Computed values

Within r2SCAN on HSE06 geometries, the Be-Al pair (Be_C–Al_C) in diamond (C) (charge 0, spin 1/2, about Cs symmetry, nucleus: C with 3 C at 1.50 to 1.51 Å and 1 Al at 1.97 Å, with the most spin) (remark: in a test radical the isotropic part was over 25% off the all-electron value) is found to have a ¹³C Fermi contact term a of 81.0 MHz and a ¹³C anisotropic hyperfine parameter b (A∥ = a + 2b) of 37.5 MHz.
The S-Mg pair (S_C–Mg_Si) in 4H-CSi (4H polytype, charge +1, spin 1/2, on the quasi-cubic site of C and the quasi-cubic site of Si, about C1 symmetry, nucleus: C with 3 Si at 1.85 to 1.87 Å and 1 Mg at 2.10 Å, with the most spin) was studied in PBEsol on HSE06 geometries, where its ¹³C Fermi contact term a equals 23.3 MHz, its ¹³C anisotropic hyperfine parameter b (A∥ = a + 2b) equals 29.4 MHz and its Voronoi spin population of the atom equals 0.309 electrons.